Calculated properties

1. RbAg2IrCl8 (space group P-1): r2SCAN+rVV10 volume 25 Å³/atom
2. In3CrZr3S8 (space group P21/m): r²SCAN volume 24 Å³/atom